We ran SOGGA on tetragonal Au$_2$InSi$_3$ (P$\bar{4}$m2) and found that its mean atomic volume is 19.0 Å^3/atom.
We ran PET-OMAD-S (machine-learned potential) on monoclinic Al$_3$AsP$_2$ (C2/m) and found that its mean atomic volume is 21.9 Å^3/atom.
When triclinic ordered PtI$_{0.75}$Br$_{1.25}$ (P1) is calculated with PET-OMat-S (machine-learned potential), the mean atomic volume is 36.1 Å^3/atom.
We ran vdW-DF-cx on CuAl2-type CuIn$_2$ (I4/mcm) and found that its mean atomic volume is 19.4 Å^3/atom.
When monoclinic ordered Sn$_{0.25}$Ge$_{0.375}$Si$_{0.375}$ (Pm) is calculated with PET-OMAD-S (machine-learned potential), the mean atomic volume is 24.2 Å^3/atom.
We ran optB88-vdW on La2HfZrGe2 (Immm) and found that its mean atomic volume is 25.2 Å^3/atom.
We ran SevenNet-l3i5 (machine-learned potential) on rhombohedral Ba$_2$CuFO$_2$ (R$\bar{3}$m) (-1% (0001) biaxial strain) and found that its mean atomic volume is 22.5 Å^3/atom.
When CuCd2GaSe4 (I-4) is calculated with OFR2, the mean atomic volume is 24.6 Å^3/atom.
When orthorhombic CoCuPt$_2$ (Pmmm) is calculated with PBEsol, the mean atomic volume is 13.1 Å^3/atom.
We ran r2SCAN on trigonal Cd$_2$Se$_2$TeZn (P3m1) and found that its mean atomic volume is 28.7 Å^3/atom.
When orthorhombic CNTa$_2$Ti$_2$ (Imm2) is calculated with PBEsol, the mean atomic volume is 13.2 Å^3/atom.
When La2Se3 (R-3c) is calculated with PET-OMat-S (machine-learned potential), the mean atomic volume is 33.8 Å^3/atom.